A neutral O interstitial in Cu3TaS3Te in R3m (32-atom cell) was studied in N12, where its calculated widest gap near the Fermi level equals 1.557 eV and its calculated gap between filled and empty levels equals 1.557 eV.
The (100) facet of tetragonal NbGeAs in No. 129 (d_slab = 7.1 Å) was studied in HSE06 hybrid DFT (remark: doubtful: it includes the strain energy of another functional's geometry), where its surface energy equals 1.7 J/m2.
The (100) facet of tetragonal TbRh2B2C in No. 139 (d_slab = 3.8 Å) was studied in PBEsol+DMFT, where its largest lasting moment of a d shell in the paramagnet equals 0.046 μB, its largest instantaneous moment of a d shell equals 1.192 μB and its mass enhancement of the quasiparticles equals 1.061.
Within DFT (PBEsol), the (110) facet of tetragonal V2Fe3Al in No. 123 (d_slab = 8.0 Å) is found to have a density of states within about 0.2 eV of the Fermi level of 0.804 states/eV per atom and a largest spin moment on one atom of 0.000 μB.